crystal; symmetry; method; remark; V/N [Å³/atom]
Cs2LaBiSe4; P2/m; WC; -; 34
cesium potassium sodium phosphide CsKNaP; P-3m1, No. 164; PET-OMat-S (machine-learned potential); doubtful: it relaxed to a cell whose proportions differ from the given one's by over 8%; 39
Te2O2SeS; Pm, No. 6; MACE-MPA-0+D3(BJ) (machine-learned potential); -; 21
Ru8SiGe3; Pm, No. 6; BEEF-vdW; -; 14
manganese cadmium germanide Mn3CdGe2; P6/mmm, No. 191; r²SCAN+rVV10; -; 17
scandium cobalt carbide ScCoC2; P4/nmm, No. 129; PBEsol; -; 10
Sc2CrC2; C2/m; r2SCAN; -; 13
Ag2PbBr4; C2/m; PET-MAD-S 1.6 (machine-learned potential); -; 32
Sb2Te2Se3; C2/m, No. 12; SCAN+rVV10; -; 33
iridium oxide IrO3; R-3c, No. 167; MACE-MPA-0 (machine-learned potential); -; 11
Hg2Mo2Ni3Ir intermetallic; I4mm, No. 107; r2SCAN; -; 15
HgCdAgBSe4; I-4, No. 82; PET-MAD-S 1.6 (machine-learned potential); -; 24
Ca2Mg6Y intermetallic; P6/mmm, No. 191; PBEsol; -; 27
MgKSbCl6; P312, No. 149; r²SCAN+D3(BJ); -; 29
sodium hafnium iodide Na2HfI6; R-3, No. 148; rev-vdW-DF2; -; 38
NiAgCu2In2 intermetallic; P3m1, No. 156; r2SCAN; -; 15
cesium magnesium bromide Cs2MgBr4; I4/mmm, No. 139; LDA; -; 34
CoAl intermetallic; P3m1, No. 156; PET-OMat-S (machine-learned potential); -; 13
PtNi2 intermetallic; Cmcm, No. 63; MEAM (force field); -; 12
RhAl2 intermetallic; I4/mmm, No. 139; BEEF-vdW; -; 14
barium hafnium phosphide BaHfP2; C2/m, No. 12; HSE06; -; 24
NbCoSi; Pnma; r²SCAN+rVV10; -; 13
BaCaTi2O6; Pmm2; r²SCAN+rVV10; -; 12
indium gallium sulfide In3GaS6; P1, No. 1; PET-OMat-S+D3(BJ) (machine-learned potential); -; 25